Calculations on the (001) surface plane of MoSn$_{2}$O$_{6}$ (space group P4$_{2}$/mnm, no. 136) (19.4 Å thin film) with HSE06 hybrid DFT (remark: doubtful: it includes the strain energy of another functional's geometry) yield a specific surface energy of 0.8 J m⁻².

With SevenNet-0 (machine-learned potential), we obtain for the (100) surface plane of Cs$_{2}$SbOF$_{5}$ (space group I4mm, no. 107) (6.3 Å thin film) a specific surface energy of 0.1 J m⁻².

With HSE12, we obtain for the (100) surface plane of La$_{4}$InTe$_{3}$ (space group I4/mmm, no. 139) (12.8 Å thin film) (remark: doubtful: it includes the strain energy of another functional's geometry) a specific surface energy of 0.5 J m⁻².

Calculations on the (11-20) surface of NbAu2 (space group P6/mmm) (4.6 Å film) with HSE06 hybrid DFT (remark: doubtful: it includes the strain energy of another functional's geometry) yield a specific surface energy of 1.5 J m⁻².